First-principles data

compound & symmetry & theory & DOS within ~0.2 eV of EF [states/eV per atom] \\
\hline
Ca4AlAs & P4/mmm, #123 & BEEF-vdW & 0.438 \\